{"formula": "TiTa₃RuCo₇", "sg": "R3m", "case": "Fe_Ru, 1 in 4", "xc": "DFT-PBEsol", "density of states within about 0.4 eV of the Fermi energy [states/eV per atom]": 1.396, "spin polarization near EF [%]": -8.37, "max. atomic spin moment ms [μ_B]": 1.095}
{"formula": "BaLaAl₂Ge₂", "sg": "P-3m1", "case": "neutral Va_La, 54-atom cell", "xc": "DFT-PBEsol", "density of states within about 0.4 eV of the Fermi energy [states/eV per atom]": 0.453}
{"formula": "CdAl₄As₄Se", "sg": "R3m", "case": "(11-20)-oriented surface, 6.1 Å film", "xc": "DFT-PBEsol", "IP [eV]": 5.37}
{"formula": "MgCo₂P₂", "sg": "I4/mmm", "xc": "MGGAC", "density of states within about 0.4 eV of the Fermi energy [states/eV per atom]": 0.546}
{"formula": "IrPTe", "sg": "Pmn2₁", "xc": "PET-MAD-S 1.6+D3(BJ) (machine-learned potential)", "E_f [eV atom⁻¹]": -0.57}
{"formula": "Zr₄InC₂Se", "sg": "P-6m2", "case": "Hf_Zr (site 2 of 2), 1 in 16", "xc": "DFT (r2SCAN)", "length of lattice vector a [angstrom]": 3.419, "c lattice constant [angstrom]": 13.78, "⟨dNN⟩ (dopant site, 3-fold coordination) [angstrom]": 2.286, "ΔV/V (per-atom volumes) [%]": -0.286}
{"formula": "Zr₂AuB₂", "sg": "Cmmm", "case": "Hf_Zr, 1 in 12", "xc": "DFT (r2SCAN)", "length of lattice vector a [angstrom]": 3.137, "lattice constant b [angstrom]": 13.35, "c lattice constant [angstrom]": 3.401, "⟨dNN⟩ (dopant site, 6-fold coordination) [angstrom]": 2.492, "ΔV/V (per-atom volumes) [%]": -0.333}
{"formula": "hafnium silicate (HfSiO₄)", "sg": "I4₁/amd", "case": "Mn_Hf, 1 in 6", "xc": "DFT (r2SCAN)", "length of lattice vector a [angstrom]": 6.513, "c lattice constant [angstrom]": 5.983, "⟨dNN⟩ (dopant site, 8-fold coordination) [angstrom]": 2.184, "ΔV/V (per-atom volumes) [%]": -1.024}
{"formula": "MgZn2SnSe4", "sg": "I-42m", "xc": "DFT (LDA)", "E_f [eV atom⁻¹]": -0.59}
{"formula": "YSc₃In₂N₆", "sg": "P3m1", "case": "neutral Y_In (site 1 of 2), 48-atom cell, from the pure elements", "xc": "DFT (LDA)", "remark": "doubtful: it includes the strain energy of another functional's geometry", "E_form [eV]": -4.32}
{"formula": "ordered Zr₀.₂₅Ti₀.₇₅V₂", "sg": "P3m1", "case": "Mg_Ti (next to 1 Ti, 12 V and 3 Zr), 1 in 9", "xc": "r2SCAN+SOC", "remark": "doubtful: it includes the strain energy of another functional's geometry", "substitution energy [eV]": 0.45}
{"formula": "LaYBiTe", "sg": "R3m", "case": "neutral Bi_Y, 52-atom cell, from the pure elements", "xc": "SCAN+rVV10", "remark": "doubtful: it includes the strain energy of another functional's geometry", "E_form [eV]": 2.89}